Simulation summary

Calculations on cubic intermetallic AgNi (Pm-3m) with r2SCAN yield a magnetic moment per atom of 0.15 μ_B/atom.